| compound | functional | result |
|---|---|---|
| Pt on Cd2SeTe(001) | r2SCAN meta-GGA | interfacial energy 0.449 J m-2 |
| LaTaO4 (100) (P21/c)/SiGe (110) (F-43m) heterointerface | r2SCAN+rVV10 with HSE06 band edges | band offset VBM(LaTaO4) − VBM(SiGe) -3.85 eV; band offset CBM(LaTaO4) − CBM(SiGe) 0.139 eV |